DFT-r2SCAN predicts that He trapped at a vacancy of Ir in IrAl (Pm-3m) (He next to 8 Al and 6 Ir) (remark: the real crystal is probably full of vacancies, unlike this ideal one) has a shortest He-Al distance of 2.49 Å, a shortest He-Ir distance of 3.02 Å and a distance of He from the nearest ideal Ir site (a vacated one) of 0.00 Å.